First-principles data

a free-standing (101) film of 10 cation layers cut from rutile (P42/mnm) TiO2, bare by PBEsol on r²SCAN+rVV10 geometries (remark: not checked against measurements) => surface energy (mean of both faces) 1.14 J/m^2, magnitude of the vacuum-level offset between the two faces 0.00 eV